Calculated properties

Calculations on copper silver gallium selenide (CuAgGa₂Se₄) in I-4 with PBEsol yield a volume per atom of 23.1 Å3/atom.